Relaxed structures from a DFT study of SiH3SiH2 adsorbed on Mo(321) precovered with 5.4 I per nm²

They can include metastable forms and reference structures, such as a clean host or a free molecule. Learned potentials proposed many of the starting structures, and made any amorphous part.

A slab (H5I6Mo66Si2), relaxed in rev-vdW-DF2 with the first 30 atoms held:
79
Lattice="9.9571 0 0 -1.9914 11.1768 0 0 0 25" pbc="T T F"
Mo 0 0 6
Mo 7.966 1.863 6
Mo 5.974 3.726 6
Mo 3.983 5.588 6
Mo 1.991 7.451 6
Mo 0 9.314 6
Mo 2.987 0.532 6.841
Mo 0.996 2.395 6.841
Mo 8.961 4.258 6.841
Mo 6.97 6.121 6.841
Mo 4.978 7.983 6.841
Mo 2.987 9.846 6.841
Mo 5.974 1.065 7.683
Mo 3.983 2.927 7.683
Mo 1.991 4.79 7.683
Mo 0 6.653 7.683
Mo 7.966 8.516 7.683
Mo 5.974 10.379 7.683
Mo 8.961 1.597 8.525
Mo 6.97 3.46 8.525
Mo 4.978 5.322 8.525
Mo 2.987 7.185 8.525
Mo 0.996 9.048 8.525
Mo -0.996 10.911 8.525
Mo 3.983 0.266 9.366
Mo 1.991 2.129 9.366
Mo 0 3.992 9.366
Mo 7.966 5.854 9.366
Mo 5.974 7.717 9.366
Mo 3.983 9.58 9.366
Mo 6.999 0.803 10.217
Mo 4.985 2.666 10.217
Mo 3.001 4.518 10.225
Mo 1.021 6.383 10.216
Mo -0.999 8.245 10.192
Mo 6.992 10.111 10.215
Mo 8.008 3.179 11.042
Mo 2.014 8.763 11.01
Mo 0.062 1.316 11.067
Mo 6.008 5.041 11.078
Mo 4.03 6.896 11.073
Mo 0.039 10.626 11.053
Mo 3.016 1.861 11.924
Mo 1.034 3.721 11.907
Mo 8.958 5.573 11.859
Mo 6.995 7.454 11.899
Mo 5.027 9.316 11.876
Mo 3.012 11.147 11.872
Mo 8.011 0.482 12.706
Mo 6.001 2.332 12.718
Mo 0.002 7.941 12.704
Mo 3.989 4.215 12.802
Mo 1.976 6.06 12.777
Mo 8.039 9.803 12.764
Mo 0.964 1.129 13.517
Mo 8.966 2.936 13.451
Mo 6.992 4.852 13.477
Mo 4.963 6.672 13.522
Mo 3.021 8.478 13.479
Mo 1.065 10.428 13.529
Mo 3.933 1.507 14.347
Mo -0.019 5.318 14.298
Mo 5.949 9.038 14.307
Mo 3.968 11.011 14.302
Mo 1.943 3.444 14.439
Mo 8.013 7.093 14.365
Si 1.028 8.198 14.98
H 0.757 9.864 15.268
I 7.059 2.258 15.474
I 4.275 4.961 15.597
I 7.883 10.659 15.584
Si 3.798 8.863 15.783
H 5.411 8.903 16.086
H 3.564 10.484 16.073
H 0.866 7.881 16.433
I 0.57 4.517 16.804
I 2.97 1.627 16.869
I 7.468 6.971 16.992
H 3.451 8.375 17.154

A slab (H5I6Mo66Si2), relaxed in rev-vdW-DF2 with the first 30 atoms held:
79
Lattice="9.9571 0 0 -1.9914 11.1768 0 0 0 25" pbc="T T F"
Mo 0 0 6
Mo 7.966 1.863 6
Mo 5.974 3.726 6
Mo 3.983 5.588 6
Mo 1.991 7.451 6
Mo 0 9.314 6
Mo 2.987 0.532 6.841
Mo 0.996 2.395 6.841
Mo 8.961 4.258 6.841
Mo 6.97 6.121 6.841
Mo 4.978 7.983 6.841
Mo 2.987 9.846 6.841
Mo 5.974 1.065 7.683
Mo 3.983 2.927 7.683
Mo 1.991 4.79 7.683
Mo 0 6.653 7.683
Mo 7.966 8.516 7.683
Mo 5.974 10.379 7.683
Mo 8.961 1.597 8.525
Mo 6.97 3.46 8.525
Mo 4.978 5.322 8.525
Mo 2.987 7.185 8.525
Mo 0.996 9.048 8.525
Mo -0.996 10.911 8.525
Mo 3.983 0.266 9.366
Mo 1.991 2.129 9.366
Mo 0 3.992 9.366
Mo 7.966 5.854 9.366
Mo 5.974 7.717 9.366
Mo 3.983 9.58 9.366
Mo 6.979 0.796 10.226
Mo 4.996 2.66 10.218
Mo 3.021 4.517 10.225
Mo 1.01 6.379 10.201
Mo -0.976 8.245 10.226
Mo 6.989 10.102 10.215
Mo 0.025 1.298 11.022
Mo 7.99 3.194 11.025
Mo 0.026 10.628 11.04
Mo 6.024 5.053 11.08
Mo 4.021 6.913 11.053
Mo 2.032 8.763 11.063
Mo 1.015 3.698 11.849
Mo 4.976 0.004 11.897
Mo 3.003 1.845 11.877
Mo -0.958 5.59 11.91
Mo 6.989 7.438 11.885
Mo 4.992 9.303 11.915
Mo 7.99 0.514 12.709
Mo 4.035 4.21 12.719
Mo 1.999 6.075 12.72
Mo 0.023 7.962 12.744
Mo 6.041 2.355 12.754
Mo 7.953 9.784 12.776
Mo 9.015 2.94 13.426
Mo 1.02 0.958 13.505
Mo 7.005 4.824 13.524
Mo 4.993 6.679 13.547
Mo 2.998 8.537 13.492
Mo 1.009 10.36 13.511
Mo 1.947 3.397 14.283
Mo 5.978 9.115 14.306
Mo 3.948 10.881 14.324
Mo 3.982 1.623 14.356
Mo 0.014 5.328 14.381
Mo 8 7.114 14.364
H 8.726 2.178 15.091
H 0.766 0.256 15.2
I 2.899 5.674 15.413
I 5.942 3.186 15.626
Si 1.932 1.353 15.841
Si -0.064 3.139 15.771
I 2.093 9.454 16.034
H 3.614 1.291 16.116
I 5.917 7.188 16.331
I 5.806 10.928 16.472
I -0.475 6.711 16.762
H 1.664 0.889 17.238
H -0.493 2.883 17.187
